Crystal, System, Functional, Remark, Wall line energy γ_DW (negative values indicate a preference for stripes) [meV/Å], Peak polar displacement between the walls normalised to that of the uniformly polarised layer
uncharged 180° domain wall in a CuInP2S6-type monolayer of CuGaP2Se6, "started between two rows of mobile ions, two walls per 2 cells", DFT-PBEsol, "not checked against measurements; the wall may be at a saddle, and functionals differ widely", -7.00, 1.03